sanmartinite (zinc tungsten oxide), under uniaxial strain of +2% in the [001] direction | HSE06 | calculated band gap 4.5 eV
MgAl2Se4 (P-42m), ordered, space group P222 | PBEsol | V/N 25 A^3/atom
Au2SnBi (P3m1) | r2SCAN | calculated density 12.25 g cm⁻³ | mean nearest-neighbour distance 2.862 angstrom | cell length a 4.477 angstrom | c-axis lattice parameter 22.55 angstrom | ⟨d_NN⟩ (Au site, 8-fold coordination) 2.913 angstrom
WAlO4 (C2/m), +1% biaxial strain in the (100) plane | r2SCAN | strain energy E_s 2.485 meV atom⁻¹ | average in-plane stress (tensile positive) 4.257 GPa